Simulation summary

Compound, Symmetry, System, Functional, Remark, Result
NiSi, Pnma, "Bi migration by the vacancy mechanism, on Si's site, paired with a vacancy of Si, axes b < a < c", PBEsol on r2SCAN geometries, the same calculation in r2SCAN missed its lab check, activation energy of diffusion at a fixed vacancy concentration 0.89 eV
"Ge(100)-(2×1), with one OH and one H on each dimer, and every OH on the same side of the row", -, "reaction O-H* + AlMe3 → O-AlMe2* + CH4 (first ligand exchange), 1.28 nm² cell", rev-vdW-DF2//r2SCAN+rVV10, r2SCAN+rVV10 missed its lab check on barriers, activation barrier (from the adsorbed state) 0.78 eV; transition-state energy (relative to the separated reactants) -0.55 eV; reverse barrier (from the adsorbed products) 1.96 eV
Zn2SnO4 (P4122) with F at 1.5×10²¹ cm⁻³ on 3.12% of O sites, -, "periodic array of neutral dopants, site beside 3 Zn and 1 Sn, at the undoped r2SCAN lattice, site symmetry 1", r2SCAN, "not checked against measurements; another form is close in energy, and other methods may prefer it", change from spin-orbit coupling in the Fermi level's depth in the band (undoped host with as many electrons in rigid bands) 0.000 eV
subsurface boron occupying an interstitial position in Al-terminated NiAl(100), -, "1.5 B nm⁻², minimum-energy subsurface site no deeper than 2.15 Å", rev-vdW-DF2, "a host atom moved far off its site; metastable, as a structure with a displaced host atom lies lower", height of B above the clean surface's top atoms -2.06 Å; distance from B to the nearest Ni 1.99 Å; distance from B to the nearest Al 2.13 Å; Bader charge of B -1.72 e
amorphous Ga-Zn mixed oxide with a molar Ga-to-Zn ratio of 1:1, -, "Ga atom (bonded to 4 O; 3.15 Å from the defect) at an O vacancy (charge +2; the missing O was bonded to 2 Ga and 1 Zn; nearest metals Ga at 2.7 Å, Ga at 3.2 Å, Ga at 3.3 Å, Zn at 3.4 Å and Ga at 3.5 Å)", LAK on r2SCAN geometries, such values missed their lab check; a learned potential made the glass; includes a lasting rearrangement of the glass, quadrupole coupling C_Q of ⁷¹Ga 28.7 MHz
single Mn adatom at an A step (with a square microfacet) of Al(111), -, -, r2SCAN+rVV10, "the adatom is metastable, as it's lower once it enters or rearranges the surface", energy at the step's foot relative to the terrace -1.016 eV
F at the Σ11 (332)[1-10] symmetric tilt grain boundary in fcc Cu, -, "substituted for Cu, areal solute concentration 0.83 atoms/nm²", LAK + Landauer transport, the same calculation in r2SCAN missed its lab check on pure metals' clean boundaries; may not be converged, specific resistance added to the clean boundary's 0.092 fΩ m²; specific resistance 0.279 fΩ m²; mean electron reflection probability 23.8 %; Landauer conductance per area 0.8540 ×10¹⁵ S/m²
SiH2I on Si-terminated NbSi2(10-12) with 5.2 I atoms per nm² preadsorbed, -, lateral cell area: 1.53 nm², r2SCAN+rVV10//rev-vdW-DF2, the same calculation in rev-vdW-DF2 missed its lab check on clean surfaces; the surface itself rearranges; an adsorbed state may be short-lived, "formation energy (against SiH4(g), HI(g) and H2(g)) -1.46 eV"
IrCl3* dissociation to IrCl2* + Cl* on Si/Ir(111) with 7.8 Si atoms/nm², -, lateral cell area: 1.03 nm², optB88-vdW//rev-vdW-DF2, the same calculation in rev-vdW-DF2 missed its lab check on clean surfaces' barriers; the surface itself rearranges; the clean surface's value is doubtful, "energy of the transition state less that on the clean surface, both relative to the gas -0.66 eV"
SiCl4 on Si-terminated tetragonal WSi2(112) with 4.8 CH3 nm⁻² preadsorbed, -, lateral cell area: 1.24 nm², rev-vdW-DF2, this method missed its lab check on clean surfaces, adsorption energy (negative if bound) -0.25 eV; change in adsorption energy from the clean surface (positive if weaker) 0.16 eV
"loss of CO from adsorbed Co(CH2CHCH2)(CO)3, giving Co(CH2CHCH2)(CO)2* and CO*, on Si-terminated CoSi2(111) already carrying 2.7 N(CH3)2 per nm²", -, lateral cell area: 1.49 nm², RPBE//rev-vdW-DF2, "the path may rise further; any barrier to entering the layer is left out; only an estimate, as no saddle converged", energy of the transition state relative to the gas-phase reactant 1.58 eV
"Ta_Ga-substituted α-Ga2O3 (R-3c) at an Ta fraction of 1.56% on the Ga site, 6.5×10²⁰ cm⁻³", -, "periodic array of neutral dopants, at the undoped r2SCAN lattice, site symmetry 1", r2SCAN, "not checked against measurements; another form is close in energy, and other methods may prefer it", change from spin-orbit coupling in the Fermi level's depth in the band (undoped host with as many electrons in rigid bands) 0.000 eV
"Si dangling bond backed by two Si and one O near the SiO2/Si0.75Ge0.25(001) interface, with the Si0.75Ge0.25 strained to Si", -, "0.7 Å into the Si0.75Ge0.25 from interface 2, total charge +1, reaction: Si-F → bare Si + F in a nearby bond", r2SCAN + transition-state theory with a kT/h prefactor, "one path at one site in one model; more than one step, with one saddle converged; not checked against measurements", log10 of the reverse rate per second (at 125 °C) -1.6; log10 of the reverse rate per second (at 400 °C) 4.5
N2O on Ru(0001) at an initial Cp coverage of 1.9 nm⁻², -, lateral cell area: 1.59 nm², RPBE//rev-vdW-DF2, the same calculation in rev-vdW-DF2 missed its lab check on clean surfaces, adsorption energy (negative if bound) -0.33 eV
amorphous InGaZnO_x (In/Ga/Zn molar ratio 4/1/1), -, "In atom (bonded to 5 O; 3.63 Å from the defect) at an O vacancy holding one H (charge +1; as H on metal; the missing O was bonded to 4 In; nearest metals In at 2.1 Å, In at 2.3 Å, In at 2.5 Å, In at 2.6 Å and Ga at 3.3 Å)", LAK on r2SCAN geometries, "such values missed their lab check, which had only other elements; a learned potential made the glass; the sign means little, as η is near 1", quadrupole coupling C_Q of ¹¹⁵In 200 MHz
beta-Ga2O3, C2/m, "W_Ga center, charge 0, spin 3/2, on the Ga site with 6 O at a mean 2.00 Å, about Cs symmetry, nucleus: W with 6 O at 2.07 to 2.14 Å, part of the defect and with the most spin", r2SCAN on HSE06 geometries, -, net spin on the atom (in its Voronoi cell) 2.226 electrons
indium on the silicon site near the interface of a-SiO2 on a-InGaZnO4, -, "site in the amorphous SiO2 film, 2.1 Å off interface 2, CN = 4 (O)", TASK, one site in one model; one charge is only metastable; includes a wider rearrangement of the stack; not converged with the cell's size; the same calculation in HSE06 missed its lab check, transition level above valence band of amorphous InGaZnO4 (0/-1) -0.13 eV
clean m-HfO2(-111), -, "C atom (bonded to 3 H and C; one of 2 alike) of intact adsorbed AlMe2(OiPr), surface coverage 0.76 nm⁻²", r2SCAN on r2SCAN+rVV10 geometries, -, "Bader charge of C (ground state) 0.04 e; Bader charge of C (with the core hole, counting its charge) -1.12 e; adsorbate's gain of Bader electrons with the core hole (which overstates the charge transfer) 0.11; range of the initial-state C 1s shifts over the like atoms (highest less lowest) 0.19 eV"
"HfO2(-111) (monoclinic, fluorinated surface, 18.3 F/nm²)", -, "reaction Hf* + 4 F* + 3 HBr(g) → Hf vacancy + HfFBr3(g) + 3 HF(g) at a top Hf atom (originally bonded to 6 F; already out on the surface, 6.3 Å from its lattice site), rebuilt surface, 1.31 nm² simulation cell", ωB97M-V//r2SCAN+rVV10, "r2SCAN+rVV10 missed its lab check on which materials etch; the surface has many rebuilt forms, and lower ones may exist; the surface is metastable, as it has a lower form", overall reaction energy per atom removed 3.16 eV
clean amorphous Al2O3, -, "surface Al atom (bonded to 5 O; 2.4 Å below the adsorbate-free surface's top heavy atom) beside intact adsorbed ZnEt2, surface coverage 0.90 nm⁻²", r2SCAN+rVV10, "one small patch, and a learned potential made the glass; at best metastable, as a reacted form is lower; a bond of the surface opens", shortest bond length Al-O 1.80 Å; longest bond length Al-O 2.12 Å
gaseous SiHFI, -, name: fluoroiodosilyl radical, G0W0@ωB97X-D3(BJ)//ωB97X-D3(BJ), not checked against measurements, "binding energy of occupied level 7 (counted from the highest, with levels of like energy grouped) 15.6 eV; binding energy of occupied level 8 (counted from the highest, with levels of like energy grouped) 16.2 eV; binding energy of occupied level 9 (counted from the highest, with levels of like energy grouped) 16.5 eV; binding energy of occupied level 10 (counted from the highest, with levels of like energy grouped) 18.6 eV; binding energy of occupied level 11 (counted from the highest, with levels of like energy grouped) 18.9 eV; binding energy of occupied level 12 (counted from the highest, with levels of like energy grouped) 21.8 eV"
"bare α-quartz SiO2(0001), closed by siloxane bridges", -, "one impact of a neutral 50 eV Ar atom, incident along the normal, aimed at a point 0.1 Å from the highest Si atom, on a line that passes 1.57 Å from O at the top and 1.51 Å from O 0.1 Å below the top, slab at 0 K, at the moment of the greatest force on the projectile", r2SCAN+rVV10 on r2SCAN geometries, "not checked against measurements; one trajectory, not a mean", potential energy (relative to the slab at rest and the projectile far away) 29.77 eV
cubic Y2O3, -, "diffusion of the Fe_Y-v_Y complex, path: the lowest for long-range travel, charge -3", HSE06, a rival form or path lies close; the supercell may bias an open shell's anisotropy; not checked against measurements, slope of the migration barrier with tensile biaxial strain in the (001) plane (minimum over orientations) -82 meV/%; slope of the migration barrier with tensile biaxial strain in the (001) plane (maximum over orientations) 183 meV/%; slope of the migration barrier with tensile strain under uniaxial stress along [110] (minimum over orientations) -91 meV/%; slope of the migration barrier with tensile strain under uniaxial stress along [110] (maximum over orientations) 107 meV/%
gas-phase WHF5···BH3 adduct formed prior to ligand exchange to WH2F4 and BH2F, -, S = 0, PW6B95-D3(BJ)//ωB97X-D3(BJ), not checked against measurements, enthalpy at 298 K relative to the separated reactants -117.7 kJ/mol